Calculated properties

With mBEEF, we obtain for Sn3Ge3Si (space group Cm) (remark: doubtful: it includes the strain energy of another functional's geometry) a ΔEf of 0.09 eV/atom.
Calculations on RbCaCl3 (space group P4/mbm) with PBEsol yield a ΔEf of -2.32 eV/atom.
Calculations on Sr5CaZn4 (space group P4/mmm) with r²SCAN yield a ΔEf of -0.13 eV/atom.
With PBEsol, we obtain for Hf3Ir3Co3AlIn2 (space group Imm2) a ΔEf of -0.57 eV/atom.
Calculations on CaNiPN (space group P4/nmm) with PBEsol yield a ΔEf of -1.07 eV/atom.
Calculations on Ni3PtTiSi3 (space group Cmm2) with r²SCAN yield a ΔEf of -0.39 eV/atom.
With PET-MAD-S 1.6 (machine-learned potential), we obtain for ScAgHfSe4 (space group Imma) a ΔEf of -1.39 eV/atom.
With LDA, we obtain for WTe2 (space group Pnma) (remark: doubtful: it includes the strain energy of another functional's geometry) a ΔEf of -0.10 eV/atom. In experiments on WTe2 (Pmn21), the formation enthalpy is -38 kJ/mol, or -0.131 eV/atom (single crystal, 298.15 K, fluorine combustion calorimetry).
Calculations on chalcopyrite AgInS2 (space group I-42d) with PET-MAD-S 1.6 (machine-learned potential) yield a ΔEf of -0.59 eV/atom.
With r²SCAN, we obtain for Ta3NbNi16Al4 (space group P-43m) a ΔEf of -0.32 eV/atom.
Calculations on Zr2V3Al (space group R-3m) with SCAN+rVV10 yield a ΔEf of -0.12 eV/atom.
With PBEsol, we obtain for ZnCd3Te4 (space group P-43m) a ΔEf of -0.38 eV/atom.
With r²SCAN, we obtain for HfZr3Ti2Ni2 (space group I4mm) a ΔEf of -0.17 eV/atom.
With PBEsol, we obtain for EuRu2As2 (space group I4/mmm) a ΔEf of -0.73 eV/atom.
With SevenNet-0 (machine-learned potential), we obtain for Cs2RuO2Cl4 (space group I4/mmm) a ΔEf of -1.28 eV/atom.
Calculations on TaMo5Mn2Ru4 (space group I4mm) with r²SCAN yield a ΔEf of 0.16 eV/atom.
With PBEsol, we obtain for La6Al7 (space group R-3m) a ΔEf of -0.39 eV/atom.
Calculations on Ba2CaRuO6 (space group Fm-3m) with WC (remark: not the ground state) yield a ΔEf of -2.29 eV/atom.
With vdW-DF-C09, we obtain for Cd2Si2PAs3 (space group C2) a ΔEf of -0.10 eV/atom.
Calculations on CoRhPtAl4 (space group C2/m) with SevenNet-l3i5 (machine-learned potential) yield a ΔEf of -0.81 eV/atom.
With PBEsol, we obtain for SrAgAl5Ga (space group P4mm) a ΔEf of -0.22 eV/atom.
Calculations on AuCu2Zn (space group Pmmm) with LDA (remark: doubtful: it includes the strain energy of another functional's geometry) yield a ΔEf of -0.08 eV/atom.
Calculations on Cs2Sn2Bi2I3Br9 (space group P1) with r²SCAN (remark: doubtful: it includes the strain energy of another functional's geometry) yield a ΔEf of -1.17 eV/atom.
Calculations on Zr3Zn3N (space group Fd-3m) with HSE06 yield a ΔEf of -0.80 eV/atom.
With r²SCAN+SOC, we obtain for Nb3WMo8 (space group Immm) (remark: doubtful: it includes the strain energy of another functional's geometry) a ΔEf of -0.09 eV/atom.
Calculations on Ti7Ni3 (space group P63mc) with HSE06 (remark: doubtful: it includes the strain energy of another functional's geometry) yield a ΔEf of -0.16 eV/atom.
Calculations on Ba2AuSb (space group P4/mmm) with revTPSS yield a ΔEf of -0.84 eV/atom.
With PBEsol+D3(BJ), we obtain for BaLaSi2 (space group Cmcm) (remark: doubtful: it includes the strain energy of another functional's geometry) a ΔEf of -0.65 eV/atom.
Calculations on Ag2BiAlS4 (space group Pmn21) with MACE-MPA-0 (machine-learned potential) yield a ΔEf of -0.47 eV/atom.
With r²SCAN+D3(BJ), we obtain for a sheet of VPtS4 (space group C2/m) (1 layer) a ΔEf of -0.69 eV/atom.
With PBEsol, we obtain for Mg2Pd5Ag4Au (space group Cm) a ΔEf of -0.30 eV/atom.
With r²SCAN, we obtain for Hf3CuC (space group Cmcm) a ΔEf of -0.58 eV/atom.